First-principles data

| Formula | System | Functional | Remark | Shortest edge of the pseudocubic cell [Å] | Middle edge of the pseudocubic cell [Å] | Longest edge of the pseudocubic cell [Å] |
|---|---|---|---|---|---|---|
| Dy:ZrO$_{2}$ in the antipolar Pbca phase, 12.5 cation% Dy, with compensating V_O on 3.12% of O sites | σ = 0, single SQS configuration, Zr$_{28}$Dy$_{4}$O$_{62}$ | r2SCAN | not checked against measurements | 5.097 | 5.160 | 5.288 |